Calculated properties

adsorbed O2 on Me-amd-precovered (2.5 nm⁻²) Ir(111), 1.61 nm² cell, Me-amd: N,N'-dimethylacetamidinate by rev-vdW-DF2 (remark: an adsorbed state may be short-lived) => net Bader charge on the adsorbate -0.84 e, work function change on adsorption 0.08 eV, highest harmonic wavenumber of the adsorbate 609 cm-1
adsorbed N2 on Rh(111) (cyclopentadienyl precoverage 1.9 nm⁻²), 1.57 nm² cell by rev-vdW-DF2 => net Bader charge on the adsorbate -0.24 e, work function change on adsorption 0.12 eV, highest harmonic wavenumber of the adsorbate 2126 cm-1